BaSbF7 [P-1, #2]
functional: r²SCAN
K/G: 1.86
longitudinal sound velocity vL: 3.29 km s⁻¹
transverse speed of sound: 1.84 km s⁻¹
average elastic wave velocity vm: 2.05 km s⁻¹
characteristic Debye temperature Θ: 248 K
κL,min: 0.64 W/mK

Bi3AsTe2 [C2/c, #15]
functional: r²SCAN+rVV10
remark: metallic, and in good metals electrons carry most of the heat
K/G: 3.62
longitudinal sound velocity vL: 2.81 km s⁻¹
transverse speed of sound: 1.26 km s⁻¹
average elastic wave velocity vm: 1.43 km s⁻¹
characteristic Debye temperature Θ: 135 K
κL,min: 0.30 W/mK

C12H2AgBr2N4 [P-1, #2]
functional: r²SCAN+rVV10
K/G: 2.00
longitudinal sound velocity vL: 3.41 km s⁻¹
transverse speed of sound: 1.87 km s⁻¹
average elastic wave velocity vm: 2.08 km s⁻¹
characteristic Debye temperature Θ: 262 K
κL,min: 0.71 W/mK

SrSF [Cmce, #64]
functional: r²SCAN
K/G: 2.06
longitudinal sound velocity vL: 5.12 km s⁻¹
transverse speed of sound: 2.78 km s⁻¹
average elastic wave velocity vm: 3.10 km s⁻¹
characteristic Debye temperature Θ: 340 K
κL,min: 0.80 W/mK